With HSEsol, we obtain for C substituting for N (site 3 of 6) in trigonal Zr3Ti2NbN6 (zirconium titanium niobium nitride) (P3m1, #156) (16.7% C) a density of states within about 0.4 eV of the Fermi level of 0.275 states/eV per atom.

Calculations on trigonal TiHfTaSe6 (titanium hafnium tantalum selenide) (P3m1, #156) with rev-vdW-DF2 yield a density of states within about 0.4 eV of the Fermi level of 0.356 states/eV per atom.